(101) face of alpha-cristobalite SiO2 with 2.4 O-bound trimethylsilyl groups and 2.4 OH groups per square nanometre, Cl atom (in Cl2OS; bonded to S; Cl-S 2.06 Å) of reacted SOCl2 (turned into CH3Cl2OS (with CH3 from the slab, on Si)), θ = 0.61 nm⁻² by r2SCAN ΔSCF on r2SCAN+rVV10 geometries (remark: its lab check passed, but had no case like this; one of several forms of this termination; other products may be lower; less sure, as electrons probably drifted into a level that the hole pulls down) → EB(Cl 2p3/2) (adsorbate-free surface E_vac = 0, calibrated to one experimental line) 204.92 eV
hydroxyl-covered monoclinic HfO2(-111) with OH densities of 2.3 nm⁻² (terminal) and 2.3 nm⁻² (bridging), Cl atom (in AlClHO; bonded to Al) of the adsorbed product of the step O-AlMeCl* + H2O → O-AlCl(OH)* + CH4 (earlier: AlMe2Cl monomer binds at O-H and loses Me as CH4), θ = 0.76 nm⁻² by PBEsol ΔSCF on r2SCAN+rVV10 geometries (remark: its lab check passed, but had no case like this; the product may have lower forms) → EB(Cl 2p3/2) (adsorbate-free surface E_vac = 0, calibrated to one experimental line) 204.46 eV
Rh(111) (clean surface), Cl atom (bonded to W) of intact adsorbed WOCl4, θ = 1.01 nm⁻² by RPBE ΔSCF on r2SCAN+rVV10 geometries (remark: its lab check passed, but had no case like this; partly dissociated, with a bond stretched by over 18%; at best metastable, as a reacted form is lower; a charge-transfer final state, so the main line may lie higher) → Cl 2p3/2 BE (vs. EF, one-point calibration to experiment) 198.08 eV
Si0.5Ge0.5(100) with OH and H coadsorbed at the Si and Ge sites, respectively, of every dimer, on alternate sides of the row, Cl atom (bonded to B; one of 3 alike) of intact adsorbed BCl3, θ = 0.82 nm⁻² by r2SCAN ΔSCF on r2SCAN+rVV10 geometries (remark: its lab check passed, but had no case like this; one random arrangement of the alloy) → EB(Cl 2p3/2) (adsorbate-free surface E_vac = 0, calibrated to one experimental line) 203.82 eV
β-Si3N4(0001) with 6.0 NH2 and 6.0 NH per nm², Cl atom (in Cl4Si2; bonded to Si; one of 4 alike) of the adsorbed product of the step N-Si(SiCl3)Cl2* + H → N-Si(SiCl3)Cl* + HCl (earlier: Si2Cl6 binds at N-H and loses Cl as HCl; SiCl3 = trichlorosilyl), coverage 0.67 per nm² by HSE06 ΔSCF on r2SCAN+rVV10 geometries (remark: its lab check passed, but had no case like this; the product may have lower forms) → EB(Cl 2p3/2) (adsorbate-free surface E_vac = 0, calibrated to one experimental line) 204.55 eV
bare zinc-blende ZnS(110), Cl atom (bonded to Si, and to Zn of the surface) of intact adsorbed SiMe3Cl, θ = 0.82 nm⁻² by HSE06 ΔSCF on r2SCAN+rVV10 geometries (remark: its lab check passed, but had no case like this) → EB(Cl 2p3/2) (adsorbate-free surface E_vac = 0, calibrated to one experimental line) 205.23 eV
OH-terminated bixbyite In2O3(111) with a bridging OH density of 3.4 nm⁻², Cl atom (in Cl3Hf; bonded to Hf; accepting an H bond from O; one of 2 alike) of reacted HfCl4 (split into Cl3Hf (on In and O) and Cl (on In)), θ = 0.56 nm⁻² by PBEsol ΔSCF on r2SCAN+rVV10 geometries (remark: its lab check passed, but had no case like this; other products may be lower) → EB(Cl 2p3/2) (adsorbate-free surface E_vac = 0, calibrated to one experimental line) 202.74 eV
Pt(111) (clean surface), Cl atom (in Cl2Si; bonded to Si; one of 2 alike) of reacted SiH2Cl2 (split into Cl2Si (on Pt) and 2 × H (on Pt)), θ = 0.94 nm⁻² by RPBE ΔSCF on r2SCAN+rVV10 geometries (remark: its lab check passed, but had no case like this; other products may be lower) → Cl 2p3/2 BE (vs. EF, one-point calibration to experiment) 198.76 eV
adsorbate-free (111) surface of CoSi2 with Si/Co/Si as its top three atomic layers, Cl atom (bonded to Si and Co of the surface; one of 2 alike) of reacted SnCl4 (split into Cl2Sn (on Co and Si) and 2 × Cl (on Co and Si)), θ = 0.91 nm⁻² by PBEsol ΔSCF on r2SCAN+rVV10 geometries (remark: its lab check passed, but had no case like this; other products may be lower) → Cl 2p3/2 BE (vs. EF, one-point calibration to experiment) 198.94 eV
Si(100)-(2×1) with two Cl atoms per dimer, one at each end, surface Cl atom (bonded to Ta of the adsorbate; 2.2 Å above the adsorbate-free surface's top heavy atom) beside reacted TaF5 (turned into ClF5Ta (with Cl from the slab, on Si)), θ = 0.85 nm⁻² by HSE06 ΔSCF on r2SCAN+rVV10 geometries (remark: its lab check passed, but had no case like this; other products may be lower) → EB(Cl 2p3/2) (adsorbate-free surface E_vac = 0, calibrated to one experimental line) 204.56 eV
pristine InP (110) facet, Cl atom (in Cl3Si; bonded to Si; Cl-Si 2.03 Å; one of 4 alike) of the adsorbed product of the step Si2Cl6 → SiCl3* + SiCl3* (SiCl3 = trichlorosilyl), θ = 0.68 nm⁻² by PBEsol ΔSCF on r2SCAN+rVV10 geometries (remark: its lab check passed, but had no case like this; the product may have lower forms) → EB(Cl 2p3/2) (adsorbate-free surface E_vac = 0, calibrated to one experimental line) 204.99 eV
Ta(110) (clean surface), Cl atom (in Cl3Hf; bonded to Hf) of the adsorbed product of the step HfCl4 → HfCl3* + Cl*, θ = 0.81 nm⁻² by r2SCAN ΔSCF on r2SCAN+rVV10 geometries (remark: its lab check passed, but had no case like this; the product may have lower forms; a charge-transfer final state, so the main line may lie higher) → Cl 2p3/2 BE (vs. EF, one-point calibration to experiment) 198.88 eV